Simulation summary

Within rev-vdW-DF2, the bond-breaking step MoOI₃* → MoOI₂* + I* on oxygen-precovered molybdenum (110), 8.0 O nm⁻² (1.12 nm² cell) (remark: the barrier may be too high, as the path starts above the reactants' lowest state; the saddle has no imaginary mode on a rigid slab; the layer rearranges into a higher form than its reference, and a lower one may exist) is found to have a transition-state Mo–I bond length for the bond being broken of 3.23 Å, a q_ads(TS), net Bader charge of -1.19 e and a ZPE(TS) − ZPE(reactant state) of -0.01 eV.
bond cleavage in MoNI* yielding MoN* and I* on the Mo/N-terminated (001) facet of β-phase Mo₂N was studied in rev-vdW-DF2, where its transition-state Mo–I bond length for the bond being broken equals 3.54 Å, its ν‡ (magnitude of the imaginary frequency, fixed slab) equals 27 cm⁻¹, its q_ads(TS), net Bader charge equals -0.82 e and its ZPE(TS) − ZPE(reactant state) equals -0.01 eV.
Within rev-vdW-DF2, surface decomposition of MoOI₃* to MoOI₂* + I* on the Si termination of tetragonal-phase MoSi₂(112) (remark: the saddle has no imaginary mode on a rigid slab; the barrier may be too low, as DFT didn't follow the whole path) is found to have a transition-state Mo–I bond length for the bond being broken of 3.92 Å, a q_ads(TS), net Bader charge of -2.09 e and a ZPE(TS) − ZPE(reactant state) of 0.00 eV.
Within rev-vdW-DF2, the surface reaction MoI₄* + SiI₃* ⟶ MoI₃* + SiI₄* on the Si-terminated Mo₃Si(110) slab (remark: close to its periodic image, so may depend on the cell's size) is found to have a transition-state Mo–I bond length for the bond being broken of 3.33 Å, an I-Si separation at the saddle point for the nascent bond of 3.85 Å, a ν‡ (magnitude of the imaginary frequency, fixed slab) of 31 cm⁻¹, a q_ads(TS), net Bader charge of -1.02 e and a ZPE(TS) − ZPE(reactant state) of -0.01 eV.